DFT results

At the r2SCAN+SOC level, the (100) surface of HfAsP in P4/nmm (3.6 Å film) (remark: doubtful: it includes the strain energy of another functional's geometry) shows a surface energy σ of 0.79 J/m2.
According to BEEF-vdW, Ba12Ni4SiO15 in C2 has a max. atomic spin moment m_s of 1.288 Bohr magnetons.